Within r²SCAN+rVV10, a freestanding ZrO2 membrane with (-101) faces and 8 cation layers, derived from the monoclinic P21/c polymorph (with 1 adsorbed HCl per face in a 35 Å² surface unit cell) (remark: not checked against measurements) is found to have a mean cation Bader charge Q_B in cation layer 1 from the surface, averaged over the upper and lower faces of 2.64 e, a mean cation Bader charge Q_B in cation layer 2 from the surface, averaged over the upper and lower faces of 2.68 e, a mean cation Bader charge Q_B in cation layer 3 from the surface, averaged over the upper and lower faces of 2.67 e and a mean cation Bader charge Q_B in cation layer 4 from the surface, averaged over the upper and lower faces of 2.67 e.

Within r²SCAN+rVV10, a free-standing (100) film of 6 cation layers cut from polar orthorhombic (Pca21) Hf0.5Zr0.5O2 (polar axis c, Hf and Zr in alternate planes, with 1 HF taken up on each face per 26 Å² cell) (remark: not checked against measurements) is found to have a mean cation q_Bader (cation layer 1 from the +P face) of 2.67 e, a mean cation q_Bader (cation layer 2 from the +P face) of 2.67 e, a mean cation q_Bader (cation layer 3 from the +P face) of 2.67 e, a mean cation q_Bader (cation layer 4 from the +P face) of 2.67 e, a mean cation q_Bader (cation layer 5 from the +P face) of 2.67 e and a mean cation q_Bader (cation layer 6 from the +P face) of 2.67 e.

Within r²SCAN+rVV10, a free-standing (110)-cut membrane of rutile-structured TiO2 (P42/mnm) comprising 2 cationic layers (clean surface) (remark: not checked against measurements) is found to have a mean cation Bader charge Q_B in cation layer 1 from the surface, averaged over the upper and lower faces of 2.30 e.

Within r²SCAN+rVV10, a slab model of the orthorhombic Pbcn HfO2 (001) surface (free-standing, 6 cation layers) (top and bottom surfaces each with 2 H2O added per 28 Å², Miller indices of the 4.9 × 5.7 × 5.2 Å cell) (remark: not checked against measurements) is found to have a mean cation Bader charge Q_B in cation layer 1 from the surface, averaged over the upper and lower faces of 2.68 e, a mean cation Bader charge Q_B in cation layer 2 from the surface, averaged over the upper and lower faces of 2.67 e and a mean cation Bader charge Q_B in cation layer 3 from the surface, averaged over the upper and lower faces of 2.67 e.

a free-standing θ-Al2O3(001) slab (C2/m) with 6 cation layers (indexed on a 11.8 × 2.9 × 5.6 Å cell, 2×1 cell, with 1 × (O replaced by 2 Cl) on each face per 34 Å² cell) was studied in r²SCAN+rVV10 (remark: not checked against measurements), where its mean cation Bader charge Q_B in cation layer 1 from the surface, averaged over the upper and lower faces equals 2.49 e, its mean cation Bader charge Q_B in cation layer 2 from the surface, averaged over the upper and lower faces equals 2.50 e and its mean cation Bader charge Q_B in cation layer 3 from the surface, averaged over the upper and lower faces equals 2.50 e.

Within r²SCAN+rVV10, a free-standing (100)-cut membrane of rutile-structured SnO2 (P42/mnm) comprising 6 cationic layers (both faces substituted, each with 2 × (NH instead of O) per 30 Å², 2×1 cell) (remark: not checked against measurements; sensitive to the arrangement of H) is found to have a mean cation Bader charge Q_B in cation layer 1 from the higher-vacuum-level side of 2.33 e, a mean cation Bader charge Q_B in cation layer 2 from the higher-vacuum-level side of 2.56 e, a mean cation Bader charge Q_B in cation layer 3 from the higher-vacuum-level side of 2.60 e, a mean cation Bader charge Q_B in cation layer 4 from the higher-vacuum-level side of 2.60 e, a mean cation Bader charge Q_B in cation layer 5 from the higher-vacuum-level side of 2.56 e and a mean cation Bader charge Q_B in cation layer 6 from the higher-vacuum-level side of 2.32 e.

a free-standing rock-salt (Fm-3m) MgO(100) slab with 8 cation layers (2×2 slab, coverage of 2 HCl per 35 Å² on each face) was studied in r²SCAN+rVV10 (remark: not checked against measurements; sensitive to the arrangement of H), where its mean cation Bader charge Q_B in cation layer 1 from the higher-vacuum-level side equals 1.68 e, its mean cation Bader charge Q_B in cation layer 2 from the higher-vacuum-level side equals 1.67 e, its mean cation Bader charge Q_B in cation layer 3 from the higher-vacuum-level side equals 1.67 e, its mean cation Bader charge Q_B in cation layer 4 from the higher-vacuum-level side equals 1.67 e, its mean cation Bader charge Q_B in cation layer 5 from the higher-vacuum-level side equals 1.67 e and its mean cation Bader charge Q_B in cation layer 6 from the higher-vacuum-level side equals 1.67 e.